DFT results

crystal & system & method & remark & result \\
\hline
amorphous Ga-Zn oxide (Ga:Zn = 5:1) & O atom (bonded to 3 Ga; 2.06 Å from the defect) at an O vacancy (charge +2; the missing O was bonded to 3 Ga; nearest metals Ga at 1.8 Å, Ga at 1.9 Å, Ga at 2.6 Å, Ga at 3.2 Å and Ga at 3.3 Å) & LAK on r²SCAN geometries & such values missed their lab check; a learned potential made the glass; includes a lasting rearrangement of the glass & quadrupole coupling C_Q of ¹⁷O 5.82 MHz \\
a-InGaO (In:Ga = 1:2) & O atom (bonded to 3 Ga; 2.85 Å from the defect) at an O vacancy holding one H (charge +1; as H on metal; the missing O was bonded to 1 In and 2 Ga; nearest metals Ga at 1.7 Å, In at 2.2 Å, Ga at 2.4 Å, In at 3.2 Å and Ga at 3.6 Å) & LAK on r²SCAN geometries & such values missed their lab check; a learned potential made the glass & quadrupole coupling C_Q of ¹⁷O 4.35 MHz \\
amorphous In-Ga-Zn-O (In:Ga:Zn = 2:1:3) & O atom (bonded to 1 In and 2 Ga; 3.00 Å from the defect) at an O vacancy holding one H (charge -1; as H on metal; the missing O was bonded to 2 In and 1 Ga; nearest metals Ga at 2.0 Å, In at 2.4 Å, In at 2.4 Å, Zn at 3.1 Å and Ga at 3.1 Å) & r²SCAN & such values missed their lab check; a learned potential made the glass; it may ionize in a larger cell; metals trap two of the electrons, and in HSE06 such forms are almost never as stable as charge +1; includes a lasting rearrangement of the glass & quadrupole coupling C_Q of ¹⁷O 3.22 MHz; field-gradient asymmetry η 0.69 \\
amorphous In-Ga-Zn-O (In:Ga:Zn = 1:3:2) & O atom (bonded to 1 In and 2 Ga; 3.89 Å from the defect) at an O vacancy holding one H (charge -1; as H on metal; the missing O was bonded to 2 Ga and 1 Zn; nearest metals Ga at 1.6 Å, Zn at 1.7 Å, Ga at 1.9 Å, Ga at 2.9 Å and Zn at 3.4 Å) & r²SCAN & such values missed their lab check; a learned potential made the glass; it may ionize in a larger cell; metals trap two of the electrons, and in HSE06 such forms are almost never as stable as charge +1 & quadrupole coupling C_Q of ¹⁷O -3.59 MHz; field-gradient asymmetry η 0.21 \\